DFT results

According to LAK on r2SCAN geometries, an O atom (bonded to 2 In, 1 Ga and 1 Zn; 3.31 Å from the defect) at an O vacancy (charge +2; the missing O was bonded to 2 In, 1 Ga and 1 Zn; nearest metals Ga at 1.6 Å, Zn at 2.1 Å, In at 2.6 Å, In at 2.8 Å and Zn at 3.4 Å) in amorphous indium gallium zinc oxide with an atomic ratio of In:Ga:Zn = 2:1:2 (remark: such values missed their lab check; a learned potential made the glass) has a ¹⁷O quadrupolar coupling constant C_Q of -3.29 MHz. According to r2SCAN on r2SCAN+rVV10 geometries, intact adsorbed SiMe2(NMe2)2 on α-cristobalite SiO2(101) at a surface fluorine coverage of 4.9 nm⁻² (θ = 0.61 nm⁻²) has a ΔVL on adsorption with respect to the adsorbate-free substrate of -1.19 eV. At the HSE06 on r2SCAN geometries level, interstitial Li at the In core of the 90° Shockley partial in InP (space group F-43m) (Burgers vector 1/6⟨112⟩, line along ⟨110⟩, glide plane (111), core structure: glide set, with the double-period reconstruction, one defect per 16.7 Å of line) (remark: the same calculation in r2SCAN missed its lab check in Si; includes the potential of a charged line, which depends on the cell) shows a binding energy to the dislocation in charge state +1 (positive = attractive) of 0.37 eV. According to HSE06 on r2SCAN geometries, a Zn atom (bonded to 4 O; 2.87 Å from the defect) at interstitial H (charge +1; as a hydroxyl; nearest metals Ga at 2.4 Å, Ga at 2.4 Å, Ga at 2.8 Å, Zn at 2.9 Å and Ga at 3.0 Å) in amorphous Ga-Zn oxide (Ga:Zn = 5:1) (remark: such values missed their lab check; a learned potential made the glass; the sign means little, as η is near 1) has a C_Q(⁶⁷Zn) of 16.8 MHz. According to TASK on r2SCAN geometries, heavily doped AlAs (F-43m) with 1.56% substitution of As by S ([S] = 3.4×10²⁰ cm⁻³) (periodic dopants in charge state q = 0, undoped lattice parameters from r2SCAN, w/o SOC) (remark: not checked against measurements) has a Fermi-surface band velocity as a fraction of the undoped band's, corrected for folding by the dopant superlattice of 1, a spectral weight of the band crossing EF after unfolding of 96 %, a S character of the band at the Fermi surface of 2.3 % and a site-projected band weight at the Fermi surface (replaced atom, before doping) of 0.7 %. According to r2SCAN+rVV10//rev-vdW-DF2, ZnCl2 adsorbed on W(110) (remark: the same calculation in rev-vdW-DF2 missed its lab check on binding energies; some starts fell apart, so it may be short-lived) has a harmonic free energy of adsorption at 10 Pa and 200 °C of -1.37 eV, a harmonic free energy of adsorption at 10 Pa and 300 °C of -1.14 eV and a harmonic free energy of adsorption at 10 Pa and 400 °C of -0.92 eV. At the RPBE//r2SCAN+rVV10 level, the reaction OH* + MeOH → OMe* + H2O (surface group's replacement) on hydroxylated bixbyite Y2O3(111), with 3.1 bridging OH per nm² (1.94 nm² cell) (remark: not checked against measurements) shows an E(pre-reaction complex) − E(surface) − E(gas-phase reactant) of -0.54 eV. According to r2SCAN+rVV10 on rescaled r2SCAN geometries, Br trapped at a vacancy of Co in cobalt monosilicide (space group P213) (remark: not checked against measurements; the small cell strains the interstitial, raising its energy) has a log₁₀(N_vac/N_host) for a trapped Br fraction of 0.5 at T = 100 °C of -57.9, a log₁₀(N_vac/N_host) for a trapped Br fraction of 0.5 at T = 400 °C of -32.2 and a log₁₀(N_vac/N_host) for a trapped Br fraction of 0.5 at T = 800 °C of -20.4. According to r²SCAN, a free-standing 0.79 nm thick (10-10) film of NbSi2 (space group P6222) (11 atomic layers, both faces Si-terminated and cut 0.66 Å above the next Si layer) (remark: this method missed its lab check on elements' work functions) has a work function of 4.44 eV. At the B3LYP-D4/C-PCM level, the transition state in the aqueous oxidation of the Ge-Si bond of GeH(SiH3)2-SiH3 (a cluster model of SiGe) by H2SO5 (3 further explicit waters, etchant at 1 mol/L, its parts already together, one-step oxidation; at this point: Ge-O forms, Si-O forms, Ge-Si breaks, O-O breaks and H transfer) shows a Ge(central)–Si(leaving) bond length of 2.503 Å, an imaginary frequency (absolute value) of 552 1/cm, a d(Ge–O) of the forming bond of 2.731 Å and an angle θ between the incipient bond and the bond to the leaving group (LG) of 48 deg. At the HSE06 on r2SCAN+rVV10 geometries level, HfO2 in the orthorhombic Pbcn structure with 6.25% Si and 6.25% Ti substitution on the cation sublattice (cell and ions relaxed to zero stress, single Hf28Si2Ti2O64 SQS cell) (remark: not checked against measurements; the polar phase is strongly distorted) shows a highest occupied energy level vs. that of the polar Pca2_1 polymorph, aligned on the anions of -0.17 eV and a conduction band minimum relative to that of the polar Pca21 phase (aligned at the anions) of 0.09 eV. At the PBEsol on r2SCAN geometries level, Y diffusion via vacancies in titanium disilicide (space group Cmcm) (on the Ti site, paired with a V_Ti, axes a < c < b, rich limits from the pure elements or spontaneous vacancy formation, competing phases ignored) (remark: the same calculation in r2SCAN missed its lab check; an upper bound; diffusion in real samples may be far faster) shows an activation energy of diffusion with equilibrium vacancies, Ti-rich of 8.69 eV and an activation energy of diffusion with equilibrium vacancies, Si-rich of 6.67 eV. According to HSE06, substitutional vanadium on the Al site in ordered In0.25Al0.75P (space group P-43m) (ordered alloy, chemical potentials referenced to the elemental phases) (remark: a hybrid suits this metal reservoir poorly; not checked against measurements) has a midgap formation energy of 0.55 eV, a most stable charge state with the Fermi level at midgap of 0.00 e, a defect formation energy at the valence band maximum (q = +1) of 0.43 eV, a defect formation energy at the valence band maximum (q = 0) of 0.55 eV and a defect formation energy at the valence band maximum (q = -1) of 2.36 eV. According to PBE0-D3(BJ)/SMD//B3LYP-D4 with 12 explicit outer waters, the aqueous equilibrium [TiO(H2PO4)2(H2O)3] ⇌ [Ti(H2PO4)2(OH)3(H2O)]⁻ + H⁺ (ligand, in any protonation state: phosphate) (remark: the same calculation in ωB97M-V/SMD missed its lab check; the method's mean absolute error on like measurements is 2.2 log units) has a −log Ka at 25 °C of 0.4. At the r²SCAN level, HfN (space group Fm-3m) (remark: not checked against measurements) shows an area-normalized bulk ballistic conductance G_bal/A along [1-10] at room temperature of 1.15 ×10¹⁵ S/m². According to r2SCAN+rVV10, one Ne atom in amorphous La2Si2O7 (at one cell's bottleneck, centred 1.87 Å from the nearest atom of the undisturbed glass, closest contact Ne to O 2.37 Å, at the transition state) (remark: a learned potential made the glass; bonds of the glass change; the gas only turns or shifts at the saddle; the top is approximate, as no saddle converged) has a highest harmonic vibrational wavenumber of the guest in the rigid glass of 310 1/cm and an ω_harm of the guest (2nd highest mode, fixed host) of 200 1/cm. According to HSE06 on r2SCAN geometries, an O atom (bonded to 2 In and 2 Zn at 1.94 to 2.24 Å) in In-Zn-O in the amorphous phase (In:Zn at. ratio 1:3) (sample 5, generated by quenching, no defect introduced) (remark: such values missed their lab check; a learned potential made the glass) has a ¹⁷O quadrupolar coupling constant C_Q of -2.85 MHz. According to TASK on r2SCAN geometries, Zn2SnO4 (P4122), with 25% of Sn replaced by Si (3.1 × 10^21 cm^-3) (periodic dopants in charge state q = 0, undoped lattice parameters from r2SCAN, w/o SOC) (remark: not checked against measurements) has a shift of the valence band maximum on doping, referenced to the host atomic cores of 0.082 eV, an unfolded spectral weight of the valence band maximum of 93 %, a Si contribution to the valence band maximum of 0.1 %, a doping-induced conduction band edge shift (aligned at the host cores) of 0.133 eV, a fraction of spectral weight preserved at the conduction band edge of 99 % and a Si-projected weight of the conduction-band edge of 2.3 %. At the r2SCAN with HSE06 band edges level, the point defect Mn_Mg in rutile magnesium fluoride (dopant-favourable growth limit, (Δμ_Mn, Δμ_Mg) = (0, -2.68) eV with respect to the elements) (remark: not checked against measurements) shows a defect formation energy at the valence band maximum (q = +1) of -3.53 eV, a defect formation energy at the valence band maximum (q = 0) of 0.15 eV, a defect formation energy at the valence band maximum (q = -1) of 9.96 eV and a midgap formation energy of 0.15 eV. At the PBEsol on r2SCAN geometries level, Sc diffusion via vacancies in iridium oxide (space group P42/mnm) (at an Ir lattice site with a paired Ir vacancy, rich limits bounded by the pure elements or by spontaneously forming vacancies, no competing compounds included) (remark: the same calculation in r2SCAN missed its lab check; diffusion in real samples may be far faster) shows an activation energy of diffusion with equilibrium vacancies, Ir-rich of 7.58 eV and an activation energy of diffusion with equilibrium vacancies, O-rich of 4.92 eV. At the r²SCAN level, one carbon atom introduced into the amorphous Ta4N structure (in one cell, at the highest saddle of the easiest endless path, with nearby atoms Ta 2.01, Ta 2.02, Ta 2.11, Ta 2.20 Å away) (remark: a learned potential made the glass; no mode is imaginary here, as the unstable one also moves the host) shows a carbon vibrational wavenumber in the fixed host (lowest of three modes) of 66 1/cm, a C local vibrational mode (LVM) frequency (middle of three, fixed host) of 664 1/cm and a highest of the three C vibrational frequencies with host atoms fixed of 888 1/cm. At the ωB97X-D3(BJ) level, gaseous SnI4 shows a dipole moment of 0.02 D. At the optB88-vdW on rev-vdW-DF2 geometries level, an ordered monolayer of the sulfonic acid C18H38O3S (R-SO3H → RSO3* + H*, R = octadecyl, H* on a surface anion) on unpassivated (0001) face of hexagonal La2O3 (molecules packed at 4.99 per nm², 2 to a cell) (remark: not checked against measurements; includes a rearrangement of the surface) shows a SAM formation energy per molecule vs the unfunctionalized surface and gas-phase precursor (negative if exothermic) of -3.81 eV. According to ωB97M-V//r2SCAN+rVV10, the reaction B(C2H5)3(g) → B(C2H5)2* + C2H5* (dissociative adsorption; B(C2H5)2 goes to the N rest atom and C2H5 to the Al adatom) at an adatom and the nearest rest atom (bare Al and bare N) on clean AlN(000-1)-2×2 with Al adatoms (1.00 nm² cell) (remark: r2SCAN+rVV10 missed its lab check on barriers) has an Ea (relative to the adsorbed state) of 0.49 eV, a transition-state energy relative to the separated reactants of -1.33 eV, a reverse barrier of 2.11 eV and an overall barrier height, largest energy difference between any state and a later, higher one of 0.49 eV. According to r2SCAN on PBEsol geometries, randomly placed W atoms on Al sites in aluminum (space group Fm-3m) (2.9 defects per 100 lattice sites) has a DOS at EF of 0.37 states/(eV atom). At the HSE06 on r2SCAN geometries level, an O atom (bonded to 1 In and 3 Zn; 2.55 Å from the defect) at an O vacancy with one H 2.3 Å away (charge -1; as H on metal; the missing O was bonded to 1 In and 3 Zn; the metals nearest to the vacant site are In at 1.9 Å, Zn at 2.0 Å, Zn at 2.2 Å, Zn at 2.2 Å and In at 3.0 Å) in amorphous In-Zn oxide (In:Zn = 1:1) (remark: such values missed their lab check; a learned potential made the glass; it may ionize in a larger cell; metals trap two of the electrons, and in HSE06 such forms are almost never as stable as charge +1) shows a ¹⁷O quadrupolar coupling constant C_Q of 3.15 MHz. According to HSE06 ΔSCF on r2SCAN+rVV10 geometries, an N atom (in C6H18N3Sn; bonded to 2 C and Sn) of reacted Sn(NMe2)4 (split into C6H18N3Sn (on Ge) and C2H6N (on Ge)) on bare Ge(100), with buckled dimers (p(2×2)) (coverage 0.78 per nm²) (remark: not checked against measurements; other products may be lower) has a nitrogen 1s binding energy minus that of nitrogen bonded to 2 carbon atoms and one tin atom in gaseous Sn(NMe2)4 of -0.84 eV. According to r²SCAN, an O atom (bonded to 1 In, 1 Ga and 2 Zn; 2.13 Å from the defect) at an O vacancy holding two H (charge +2; as one H on metal and a hydroxyl; the missing O was bonded to 4 Zn; nearest metals Zn at 1.9 Å, Zn at 1.9 Å, Zn at 2.0 Å, Zn at 2.0 Å and Ga at 3.6 Å) in amorphous indium gallium zinc oxide with an atomic ratio of In:Ga:Zn = 5:1:6 (remark: such values missed their lab check; a learned potential made the glass) has a ¹⁷O quadrupolar coupling constant C_Q of -2.75 MHz and an EFG asymmetry parameter η of 0.79. According to r²SCAN, an excess La atom in non-crystalline Si4O5N2 (charge state +1, averaged over the lowest-energy site in each cell) (remark: this method missed its lab check; a learned potential made the glass) has a distance from La to its nearest neighbor of 2.18 Å. According to B3LYP-D4/C-PCM, the second transition state in the aqueous oxidation of the Si-Ge bond of Si(OH)3-Ge(SiH3)3 (a cluster model of SiGe) by peracetic acid (3 further explicit waters, etchant at 1 mol/L, multistep oxidation; at this point: Ge-O forms, Si-Ge breaks and O-O breaks) has a Si(central)–Ge(leaving) bond length of 2.473 Å and an imaginary frequency (absolute value) of 338 1/cm. According to HSE06 on HSE06+D3(BJ) geometries, an O atom (bonded to 3 Hf at 2.14 to 2.23 Å; 5.1 Å from the defect's centre; 2.8 Å into the amorphous HfO2 from the interface) at interstitial H (charge -1; 1.2 Å into the amorphous HfO2 from the interface) in a stack of amorphous HfO2/monolayer WSe2 stack (remark: one small model of the interface) has a ground-state O partial charge from intrinsic atomic orbitals of -0.83 e. According to PBE0-D3(BJ)//ωB97X-D3(BJ), the ligand redistribution TaH(CH3)2Cl2(g) + BH3(g) → TaH2(CH3)Cl2(g) + BH2CH3(g) (remark: not checked against measurements) has a 298 K reaction enthalpy of -9.5 kJ/mol.